Computed values

Within HSE, TiMoSi2 (Pmn2_1, #31) (remark: doubtful: the average over energy may be far from the value at the Fermi level itself, and can even change the other way) is found to have a N(E) within ~0.2 eV of E_F of 0.186 states/eV per atom.

Within HISS, TaRuRh2 (P4/mmm, #123) is found to have a N(E) within ~0.2 eV of E_F of 0.398 states/eV per atom and an average band velocity magnitude at E_F of 7.371 10⁵ m/s.

ZrMoZn4 (F-43m, #216) was studied in HSEsol, where its N(E) within ~0.2 eV of E_F equals 0.305 states/eV per atom.

ScZrF6 (Fm-3m) was studied in SCAN, where its N(E) within ~0.2 eV of E_F equals 0.615 states/eV per atom.

hexagonal ZrO (P-62m, #189) (+0.8% uniaxial strain along [1-100]) was studied in DFT-LDA, where its N(E) within ~0.2 eV of E_F equals 0.062 states/eV per atom.

B20 PdAl (-1% biaxial strain in the (001) plane) was studied in GGA-PBEsol, where its N(E) within ~0.2 eV of E_F equals 0.261 states/eV per atom, its strain energy equals 2.532 meV per atom and its mean in-plane normal stress in the tension-positive convention equals -2.969 GPa.

Within WC, gray antimony (Sb) (-3% biaxial strain in the (10-10) plane) is found to have a N(E) within ~0.2 eV of E_F of 0.090 states/eV per atom.

VMoS4 (Pm) (on the lattice of ZrMoS4) was studied in optB88-vdW, where its N(E) within ~0.2 eV of E_F equals 0.591 states/eV per atom.

CoNiAgIr (Pmm2) (+0.5% uniaxial strain along [010]) was studied in GGA-PBEsol, where its N(E) within ~0.2 eV of E_F equals 1.380 states/eV per atom, its average band velocity magnitude at E_F equals 2.097 10⁵ m/s, its spin polarisation in the vicinity of the Fermi level equals -39.01 %, its largest on-site spin moment equals 1.661 Bohr magnetons, its strain energy equals 0.211 meV per atom and its applied uniaxial stress (σ > 0 for tension) equals 1.344 GPa.

In4AlN2As3 (R3m) was studied in HSE, where its N(E) within ~0.2 eV of E_F equals 0.073 states/eV per atom.

Within HISS, AuNi2Zn (I-4m2) is found to have a N(E) within ~0.2 eV of E_F of 0.374 states/eV per atom and an average band velocity magnitude at E_F of 6.673 10⁵ m/s.

PdPtF6 (R-3, #148) was studied in PBEsol+SOC, where its N(E) within ~0.2 eV of E_F equals 1.169 states/eV per atom.

Within r²SCAN, Cu3ZnGa2 (P4/mmm, #123) is found to have a N(E) within ~0.2 eV of E_F of 0.223 states/eV per atom.

Co4Al3Ge (P4/mmm, #123) was studied in PBEsol+SOC, where its N(E) within ~0.2 eV of E_F equals 0.537 states/eV per atom, its largest on-site spin moment equals 0.517 Bohr magnetons and its maximum absolute site-resolved orbital moment m_orb equals 0.019 Bohr magnetons.

BaNi3 (R-3m, #166) was studied in DFT-LDA, where its N(E) within ~0.2 eV of E_F equals 0.918 states/eV per atom and its average band velocity magnitude at E_F equals 2.763 10⁵ m/s.

CaMgPtGe2 (I-4m2, #119) was studied in WC, where its N(E) within ~0.2 eV of E_F equals 0.301 states/eV per atom.